DFT results

r2SCAN-L gives a neutral Ti vacancy (site 2 of 3) in Ti7MoC4 (R3m) (24-atom cell) a density of states within about 0.4 eV of the Fermi level of 0.592 states/eV per atom.

PBEsol+D3(BJ) predicts that a neutral Cs vacancy in Cs2LuAgCl6 (Fm-3m) (40-atom cell) (remark: doubtful: the moment doesn't fit the electron count, so bands are partly filled on this k-mesh) has a net spin moment of the cell of 0.837 μB and a largest spin moment on one atom of 0.088 μB.

DSH predicts that BaBi2F12 (P-1) (remark: doubtful) has a calculated widest gap near the Fermi level of 8.018 eV.

BLYP gives La₈Ag₂Al (C2/m) (remark: doubtful: it includes the strain energy of another functional's geometry) a formation energy of -0.1 eV per atom.

DFT (r2SCAN) predicts that a two-dimensional structure of ZrVSnSe₆ (Cm) (N = 2 layers) (remark: doubtful) has a spin polarisation near the Fermi level of 67.58 %.

DFT (PBEsol) gives the (101̄0) facet of Rb₂AgCoCl₆ (P3̄m1) (5.9-Å-thick slab) an ionization energy of 4.7 eV.

hybrid DFT (HSE06) predicts that a neutral Zrᵢ center in Zr₂TaC₂ (C2/c) (30-atom supercell, referenced to the pure elements) (remark: doubtful: it includes the strain energy of another functional's geometry) has a formation energy of 4.8 eV.

DFT (r2SCAN) predicts that the (112̄0) facet of InGaTe (P3m1) (6.2-Å-thick slab) has a work function of 3.8 eV.

DFT (PBEsol) predicts that the (112̄0) facet of MnFe₂Ni (P6̄m2) (3.7-Å-thick slab) (remark: doubtful: the cells may differ in a second way, such as a distortion that only some of them made, so their differences needn't come from the stated change) has a work function of 4.3 eV.

hybrid DFT (HSE06) gives an Al_Sn center (site 3 of 3) in BaSn₃S₄ (Pm) (sublattice concentration 1/12) (remark: doubtful: it includes the strain energy of another functional's geometry) a substitution energy of 0.0 eV.

HLE16 predicts that As substituting for Se in KCuSe (P63/mmc) (1 in 8) (remark: doubtful) has a net spin moment of the cell of 0.431 μB and a largest spin moment on one atom of 0.104 μB.

hybrid DFT (HSE06) gives a Fe_Mn center in SrCaMnSe₃ (Cmcm) (sublattice concentration 1/6) (remark: not the ground state; doubtful: it includes the strain energy of another functional's geometry) a substitution energy of 0.7 eV.

DFT (r2SCAN) gives the (110) facet of Sc₃BiTe₂ (I4/mmm) (11.7-Å-thick slab) a work function of 3.5 eV.

LC-ωPBE predicts that In₇GaAsSb₇ (Cm) has a calculated widest gap near the Fermi level of 3.874 eV and a calculated gap between filled and empty levels of 3.874 eV.

HISS predicts that Sc₃Ru₂Ga (P4/mmm) has a calculated band gap of 0.0 eV.

BEEF-vdW gives Ti3Pd2PtIn3 (P-62m) (remark: doubtful: the cell and its end members may not have kept one structure) an energy of mixing from TiPdIn and TiPtIn in the P-62m structure of 24.17 meV/atom.

optB88-vdW gives a neutral Ti_Si center (site 1 of 2) in Ti₂Nb₈Ge₃Si₃ (P1) (calculated in a cell of 32 atoms) a density of states within about 0.4 eV of the Fermi level of 0.703 states/eV per atom.

HSE06+D3(BJ) gives ZrTi₂SnS₈ (P2/m) a calculated widest gap near the Fermi level of 0.735 eV and a calculated gap between filled and empty levels of 0.735 eV.

r2SCAN+SOC predicts that the (110) facet of TiNb₂CN₂ (I4/mmm) (8.7-Å-thick slab) has a work function of 3.0 eV.

DFT (r2SCAN) predicts that Bi substituting for Sn in AuSnAs (P3m1) (1 in 9) has a substitution energy of 0.3 eV.

DFT (PBEsol) gives Cd₄HgS₂Te₂Se (Cm) (remark: doubtful: the gap is so narrow that the bands may be inverted) an electron effective mass of 0.04 electron masses.

hybrid DFT (HSE06) gives CdSiN2 (Pna21) a lattice constant a of 5.383 Å, a lattice constant b of 6.692 Å, a lattice constant c of 5.242 Å, a density of 5.928 g/cm³, a mean distance to the nearest neighbour of 1.869 Å and a shortest distance between two atoms of 1.735 Å.

DFT (r2SCAN) gives SrGa₆ (P4/mmm) a lattice constant a of 4.334 Å and a lattice constant c of 7.772 Å.

DFT (r2SCAN) predicts that the (010) facet of Ba₄Sr₃Ca₂ (C2/m) (6.7-Å-thick slab) has a work function of 2.4 eV.

TASK predicts that the (110) facet of chalcopyrite BeGeAs₂ (11.4-Å-thick slab) has an ionization energy of 5.2 eV.

LAK predicts that a Re_Lu center in fergusonite LuTaO₄ (C2/c) (x_Re = 25%) has a net spin moment of the cell of 2 μB and a largest spin moment on one atom of 1.790 μB.

r2SCAN+SOC gives a neutral V_Th center in ThIrSi₃ (I4mm) (calculated in a cell of 25 atoms) a density of states within about 0.4 eV of the Fermi level of 0.312 states/eV per atom.

DFT (r2SCAN) gives the (100) facet of ZrTiSi₂ (Pmn2₁) (7.4-Å-thick slab) (remark: doubtful: it includes the strain energy of another functional's geometry) a surface energy of 1.9 J/m².

DFT (PBEsol) predicts that the (112̄0) facet of TiRhZn (P3̄m1) (4.3-Å-thick slab) has a work function of 4.1 eV.

SevenNet-l3i5 (machine-learned potential) predicts that Co3Pd2Ni3 (P3m1) has a formation energy of 0.1 eV per atom.

DFT (r2SCAN) predicts that a La_Sc center (14-fold site) in Sc₃VRu₄ (P4/mmm) (sublattice concentration 1/12) has a lattice constant a of 3.141 Å, a lattice constant c of 12.81 Å, a mean distance from the doped site to its 14 nearest neighbours of 2.988 Å and a change in volume per atom of 1.955 %.

WC gives the (010) facet of Sr₂ZnGeN (P2₁/m) (9.4-Å-thick slab) (remark: doubtful: it includes the strain energy of another functional's geometry) a surface energy of 0.9 J/m².